Simulation summary

## V4AuC2S (space group P-6m2)
DFT (PBEsol) results
average DOS within approximately ±0.2 eV of the Fermi level: 0.681 states/eV per atom
G_VRH: 102.8 GPa
Young's modulus (Voigt–Reuss–Hill average): 266.3 GPa
second-order elastic constant C11: 356.0 GPa
second-order elastic constant C12: 116.7 GPa
second-order elastic constant C13: 166.1 GPa

## NbP2 (niobium diphosphide) (space group C2/m), (010) surface, 4.9 Å film
vdW-DF3-opt2 results
remark: doubtful: it includes the strain energy of another functional's geometry
E_surf: 2.13 J/m²